Calculated properties

Calculations on O-vacancy defect near the interface of an amorphous La2O3 film on amorphous HfO2 (distance to interface 2 = 0.4 Å, in a-HfO2, nearest neighbors 3 × Hf, 1 × La) with TASK (remark: one site in one model; not converged with the cell's size; a lower structure may be missing; the same calculation in HSE06 missed its lab check) yield an effective correlation energy U_eff at charge state +1 of -0.44 eV.
Calculations on a Si vacancy near the interface of SiO2 on the (1-100) face of 4H-SiC (site coordinated to 4 C in the 4H-SiC layer, at a distance of 3.8 Å from interface 2) with HISS (remark: one site in one model; the defect moves or rebonds away from this site; the same calculation in HSE06 missed its lab check) yield an effective correlation energy U_eff at charge state +1 of 0.81 eV, an effective correlation energy U_eff at charge state 0 of 0.25 eV and an effective correlation energy U_eff at charge state -1 of 0.43 eV.
Calculations on As on Ga's site near the interface of Al2O3 on cation-terminated In0.5Ga0.5As(001) (0.6 Å into the In0.5Ga0.5As from interface 1, the upper cation-terminated (001) face of In0.5Ga0.5As against Al2O3, at a site bonded to 2 As + 2 O) with HISS (remark: one site in one model; not converged with the cell's size; the same calculation in HSE06 missed its lab check) yield an effective correlation energy U_eff at charge state +1 of -0.27 eV, an effective correlation energy U_eff at charge state 0 of 1.36 eV and an effective correlation energy U_eff at charge state -1 of 0.11 eV.
With TASK, we obtain for interstitial O near the interface of amorphous HfO2 on amorphous Al2O3 (5.5 Å into the amorphous Al2O3 from interface 1, bonded to 1 Al + 1 O at charge +1, bonded to 3 Al at charge -2) (remark: one site in one model; the same calculation in HSE06 missed its lab check) an effective correlation energy U_eff at charge state 0 of 0.41 eV.
Calculations on interstitial O near the a-La2O3/a-SiO2 interface (1.8 Å from interface 1 in a-La2O3, bonded to 4 La for q = +2 and to 4 La for q = -2) with TASK (remark: one site in one model; includes a wider rearrangement of the stack; the defect moves or rebonds away from this site; not converged with the cell's size; the same calculation in HSE06 missed its lab check) yield an effective correlation energy U_eff at charge state 0 of 1.04 eV and an effective correlation energy U_eff at charge state -1 of -0.68 eV.
Calculations on an interstitial H atom near the interface of a Si2N2O layer on Si(001) (bonded to 2 Si (charge +1) or 1 Si (charge -1), 1.3 Å into Si from interface 2) with DFT-r2SCAN (remark: one site in one model; the same calculation in HSE06 missed its lab check) yield an effective correlation energy U_eff at charge state 0 of 0.11 eV.
Calculations on oxygen interstitial (O_i) in low-density amorphous InGaZnO4, density 5.53 g/cc (at a site where it rests at charge 0 as a peroxide ion, with O bonded to Zn at 2.00 Å, Ga at 2.05 Å, In at 2.38 Å, and O bonded to Zn at 1.97 Å, Zn at 2.11 Å) with HISS (remark: a learned potential made the glass; not checked against measurements, and a related check on crystals missed; a single hole may be bound too weakly; one site in one model; includes a lasting rearrangement of the glass) yield an effective two-electron correlation energy (U_eff) of -0.47 eV.
With TASK, we obtain for interstitial Ga near the amorphous-SiO2-on-amorphous-InGaZnO4 interface (model 2) (on the amorphous InGaZnO4 side of interface 2 at 0.9 Å, 5 O neighbours in the +3 state and 3 O + 1 Si in the +1 state) (remark: one site in one model; includes a wider rearrangement of the stack; not converged with the cell's size; an unsure charge correction; its depth differs with its charge; the same calculation in HSE06 missed its lab check) an effective correlation energy U_eff at charge state +2 of -4.74 eV.
Calculations on a Ga vacancy near the interface between SiO2 and GaN(1-100) (distance from interface 2 into GaN = 3.4 Å, 4 bonds to N) with HISS (remark: one site in one model; the defect moves or rebonds away from this site; not converged with the cell's size; the same calculation in HSE06 missed its lab check) yield an effective correlation energy U_eff at charge state +3 of 0.84 eV.
With TASK, we obtain for Si_i near the SiO2/Si3N4 interface (a-Si3N4, 2.4 Å from interface 1, neighbours 2 N + 1 O + 1 Si at q = +2, 2 N + 1 Si at q = -2) (remark: one site in one model; includes a wider rearrangement of the stack; the defect moves or rebonds away from this site; the same calculation in HSE06 missed its lab check) an effective correlation energy U_eff at charge state +1 of 0.84 eV.
Calculations on an H interstitial defect near the HfO2–GaAs(110) interface (6.2 Å into the GaAs from interface 2, the lower (110) face of GaAs against HfO2, bonded to 1 As + 1 Ga at charge +1, bonded to 1 Ga at charge -1) with DFT-r2SCAN (remark: one site in one model; its depth differs with its charge; the same calculation in HSE06 missed its lab check) yield an effective correlation energy U_eff at charge state 0 of -0.78 eV.
Calculations on a silicon vacancy close to the Si(001)/HfSiO4 interface (at a depth of 1.8 Å in the Si from interface 1, between its upper (001) surface and HfSiO4, site bound to 4 Si) with DFT-HSE06 (remark: one site in one model; a nearby site is lower; a lower state of another sort isn't counted; the defect moves or rebonds away from this site; includes a wider rearrangement of the stack; this method missed its lab check) yield an effective correlation energy U_eff at charge state +1 of 0.66 eV.
With HISS, we obtain for O-site N near the a-Al2O3/a-InGaZn4O7 interface (distance to interface 1 = 0.3 Å, in a-Al2O3, nearest neighbors 1 × Al, 1 × Ga, 2 × Zn) (remark: one site in one model; includes a wider rearrangement of the stack; not converged with the cell's size; an unsure charge correction; the same calculation in HSE06 missed its lab check) an effective correlation energy U_eff at charge state +4 of 0.79 eV.
With DFT-HSE06, we obtain for interstitial H near the interface of HfO2 on Ge(001) (0.2 Å into the amorphous HfO2 from interface 1, the upper (001) face of Ge against HfO2, bonded to 1 O at charge +1, bonded to 1 O at charge -1) (remark: one site in one model; includes a wider rearrangement of the stack; the H stays a proton, with its electrons on the stack's own atoms; its depth differs with its charge; this method missed its lab check) an effective correlation energy U_eff at charge state 0 of -0.40 eV.
Calculations on a silicon vacancy close to the Si(111)/SiO2 interface (Δz = 8.0 Å into Si from interface 1, site with coordination 4 (all Si)) with DFT-HSE06 (remark: one site in one model; this method missed its lab check) yield an effective correlation energy U_eff at charge state +1 of 0.16 eV.
With DFT-r2SCAN, we obtain for interstitial Cu near the a-Al2O3/a-InGa3Zn2O8 interface (1.0 Å from interface 2 in a-InGa3Zn2O8, bonded to 4 O for q = +3 and to 2 O for q = +1) (remark: one site in one model; includes a wider rearrangement of the stack; the defect moves or rebonds away from this site; not converged with the cell's size) an effective correlation energy U_eff at charge state +2 of 1.56 eV.
Calculations on an O vacancy near the interface of GeO2 on Ge(001) (4.8 Å into the amorphous GeO2 from interface 1, at a site bonded to 2 Ge) with DFT-r2SCAN (remark: one site in one model; the same calculation in HSE06 missed its lab check) yield an effective correlation energy U_eff at charge state 0 of 1.58 eV.
With TASK, we obtain for a silicon vacancy close to the Si(111)/Si3N4 interface (Δz = 7.0 Å into Si from interface 1, site with coordination 4 (all Si)) (remark: one site in one model; the same calculation in HSE06 missed its lab check) an effective correlation energy U_eff at charge state +1 of 0.18 eV and an effective correlation energy U_eff at charge state 0 of 1.09 eV.
With HISS, we obtain for interstitial O near the a-Al2O3/a-In3GaZn2O8 interface (a-In3GaZn2O8, 3.4 Å from interface 2, neighbours 1 In + 1 O + 1 Zn at q = 0, 1 In + 2 Zn at q = -2) (remark: one site in one model; the defect moves or rebonds away from this site; not converged with the cell's size; its depth differs with its charge; the same calculation in HSE06 missed its lab check) an effective correlation energy U_eff at charge state -1 of -1.17 eV.
With HISS, we obtain for interstitial N near the a-Al2O3/a-InGaZnO4 interface (1.1 Å into the amorphous InGaZnO4 from interface 1, bonded to 1 Ga + 2 O at charge +3, bonded to 1 Al + 1 Ga + 1 O + 1 Zn at charge -1) (remark: one site in one model; not converged with the cell's size; the same calculation in HSE06 missed its lab check) an effective correlation energy U_eff at charge state +2 of -0.78 eV.
With TASK, we obtain for Hf-site In near the a-HfO2/a-In3GaZn2O8 interface (d = 2.1 Å from interface 1 into a-HfO2, local coordination 8 × O) (remark: one site in one model; involves a charge at which the stack's own anions bond to each other; the same calculation in HSE06 missed its lab check) an effective correlation energy U_eff at charge state 0 of -0.33 eV.
Calculations on a silicon vacancy close to the Si(001)/HfO2 interface (3.0 Å into the Si from interface 2, the lower (001) face of Si against HfO2, at a site bonded to 4 Si) with TASK (remark: one site in one model; a broken-symmetry spin state; the same calculation in HSE06 missed its lab check) yield an effective correlation energy U_eff at charge state -1 of 0.54 eV.
Calculations on interstitial Ga near the a-HfO2/a-InGaZn4O7 interface (0.1 Å from interface 2 in a-HfO2, bonded to 5 O for q = +3 and to 5 O for q = +1) with HISS (remark: one site in one model; the same calculation in HSE06 missed its lab check) yield an effective correlation energy U_eff at charge state +2 of -1.99 eV.
Calculations on a Ge vacancy near the interface of SiO2 on Si0.75Ge0.25(110) strained to Si (2.6 Å into the Si0.75Ge0.25 from interface 2, at a site bonded to 4 Si) with DFT-HSE06 (remark: one site in one model; includes a wider rearrangement of the stack; the defect moves or rebonds away from this site; not converged with the cell's size; this method missed its lab check) yield an effective correlation energy U_eff at charge state -1 of 0.26 eV.